formula	system	theory	remark	result
aqueous acid attack by H₃O⁺ on cluster-modeled Ta₂O₅ (TaO(OH)₂-OTaO(OH)₂) with hydrolytic Ta-O bond rupture	hydrolysis reaction, 4 additional explicit waters, etchant concentration 1 mol/L	PBE0-D3(BJ)/SMD//B3LYP-D4	this method missed its lab check; the change with temperature is unreliable; the metal has fewer neighbors than in many solids, so may react far more easily than its film; the metal may hold too few waters; ωB97M-V's barriers on metals are below measured ones; forms with a further bridge, which can be much lower, were left out	per-bond log10 TST rate (rate in s⁻¹) for 1 M etchant at T = 80 °C 4.1; per-bond log10 TST rate (rate in s⁻¹) for 1 M etchant at T = 160 °C 5.7
aqueous-phase scission of the silicon–oxygen bond in Si(OH)₃-OSi(OH)₃ (a molecular model for SiO₂) by HF	extra explicit waters: 2, etchant: 1 M, mechanism: associative	DLPNO-CCSD(T)/CBS//B3LYP-D4 plus ωB97M-V/SMD solvation	this method missed its lab check; the change with temperature is unreliable	per-bond log10 TST rate (rate in s⁻¹) for 1 M etchant at T = 80 °C 0.9